First-principles data

We ran r2SCAN on HSE06 geometries on a vacant N site in disilicon dinitride oxide (space group No. 36) (charge 0, spin 1/2, about C1 symmetry, nucleus: O with 2 Si at 1.63 to 1.64 Å, 3.88 Å from the atom with the most spin) (remark: a lower, rearranged state exists; the state is in doubt) and found that its eQV_zz/h at the ¹⁷O nucleus is -5.35 MHz and its Voronoi atomic spin population ρ is 0.015 electrons.
When bis(ethylcyclopentadienyl)ruthenium adsorbed on a full inhibitor layer of HCOOH (bound by HCOOH → CHO2* + ½ H2; 6.7 per nm²), less one molecule per cell, on pristine Cu(111) (1.48 nm² of surface per supercell) is calculated with transition-state theory on rev-vdW-DF2//r2SCAN+rVV10 (remark: not checked against measurements; with estimated vibrations), the Arrhenius activation energy E$_a$,des for desorption of the intact molecule, T = 250 °C is 0.73 eV, the lg(k$_{des}$/s⁻¹), molecular desorption, T = 150 °C is 9.5, the lg(k$_{des}$/s⁻¹), molecular desorption, T = 250 °C is 11.2 and the lg(k$_{des}$/s⁻¹), molecular desorption, T = 350 °C is 12.3.
We ran CCSD(T)//ωB97X-D3(BJ) on the gas-phase dissociative ionization e⁻ + GaH3(NCMe) → GaH2(NCMe)⁺ + H + 2 e⁻ (NCMe: acetonitrile) (remark: not checked against measurements) and found that its 0 K thermochemical threshold energy is 8.85 eV.
When the (115)[1-10] symmetric tilt grain boundary in C11b WSi2 is calculated with RPBE (remark: not checked against measurements), the grain boundary formation energy is 1.901 J/m2.
When the band of the Si-Ge stretch of GeH3 bonded to Si (mixed with the motion of the slab's own bonds; one mode per cell) at the reacting site after the step GeH4(g) → GeH3* + H* (at the two atoms of one dimer (bare Si and bare Si)) on clean Si0.5Ge0.5(001)-2×1 (computational cell 2.5 nm² in area) is calculated with r2SCAN+rVV10 (remark: not checked against measurements; this method's intensities are noisy on Si and Ge, and weak ones by twofold or more; the product may have lower forms), the out-of-plane IR intensity per cell is 0.1 km/mol.
We ran LC-ωPBE-D3(BJ)/SMD//B3LYP-D4 on Si–N bond cleavage by F⁻ in the silicon nitride cluster model Si(NHSiH$_3$)(OH)$_2$-NHSiH$_3$ in aqueous solution (with 3 extra explicit water molecules and 1 M etchant, via an associative route) (remark: this method missed its lab check; the change with temperature is unreliable; ωB97M-V's Si-N barriers are far below those from measured etch rates) and found that its log10 of the per-bond transition state theory rate in s⁻¹ at 80 °C in 1 M etchant is 0.5.
When Si–O bond cleavage in Si(OH)F$_2$-OSiH$_3$ (SiO$_2$ cluster model) by HF with HCl in aqueous solution (reactants plus 3 explicit H2O, preformed etchant complex conc. 1 M, associative mechanism) is calculated with ωB97M-V/SMD//B3LYP-D4 (remark: this method missed its lab check), the Gibbs free energy of activation ΔG‡ at 25 °C for the greatest climb from the reactants or any previously reached minimum is 45.3 kJ mol⁻¹ and the lg(k/s⁻¹) per bond from Eyring theory at 25 °C and c(preassociated etchant) = 1 mol/L is 4.9.
When a short-circuited SrIrO$_3$/PbZr$_{0.5}$Ti$_{0.5}$O$_3$/SrIrO$_3$ (001) capacitor with a tetragonal P4mm film and SrO-terminated electrodes (17 cation planes thick, ending in (Zr,Ti)O2, ordered alloy, cubic perovskite SrIrO3 strained to fit the film, abrupt single-domain model) is calculated with RPBE on r2SCAN+rVV10 geometries (remark: the same calculation in r2SCAN+rVV10 missed its lab check; sensitive to spin; a band edge is near the Fermi level in r2SCAN+rVV10, so carriers may spill into the film; includes any change in the interface's bonding), the change in electron barrier height on polarisation reversal (pointing away from the electrode minus towards it) is 1.96 eV.
We ran HSE06 on r2SCAN geometries on an O atom (bonded to 1 In, 1 Ga and 2 Zn; 3.04 Å from the defect) at an O vacancy (charge +2; the missing O was bonded to 3 In and 1 Zn; nearest metals In at 2.4 Å, In at 2.5 Å, Zn at 2.7 Å, In at 2.9 Å and Zn at 3.1 Å) in amorphous In-Ga-Zn oxide (In:Ga:Zn = 5:1:6) (remark: such values missed their lab check; a learned potential made the glass) and found that its ¹⁷O NMR quadrupolar coupling parameter C_Q is 4.76 MHz.
When N at the coincidence interface of Cu(111) with N-terminated WC-type TaN(0001) (lowest-energy interstitial position, area per solute 0.66 nm², commensurate at 4:3 surface cells, twist angle of 30°, in-plane strains of -0.6% and -0.6% in TaN) is calculated with r2SCAN (remark: not checked against measurements; an idealized interface, with no sites tried inside the TaN), the solute binding energy relative to an interstitial site in bulk Cu, negative if bound is -0.06 eV.
When an isolated pair of neutral Mg atoms (lowest electronic state found, the interaction energy over the bare nuclei's repulsion) is calculated with scalar-relativistic r2SCAN (remark: not checked against measurements), the ratio of the interatomic potential to the unscreened nuclear Coulomb repulsion at 1.4 Å is 0.00813, the ratio of the interatomic potential to the unscreened nuclear Coulomb repulsion at 1.5 Å is 0.00689, the ratio of the interatomic potential to the unscreened nuclear Coulomb repulsion at 1.6 Å is 0.00586, the ratio of the interatomic potential to the unscreened nuclear Coulomb repulsion at 1.8 Å is 0.00419, the ratio of the interatomic potential to the unscreened nuclear Coulomb repulsion at 2 Å is 0.00294 and the ratio of the interatomic potential to the unscreened nuclear Coulomb repulsion at 2.2 Å is 0.00200.
We ran PBE0-D3(BJ)//ωB97X-D3(BJ) on the gas-phase dissociation Te(OH)(OMe) → Te(OMe) + OH (remark: not checked against measurements) and found that its BDE(0 K) is 2.77 eV.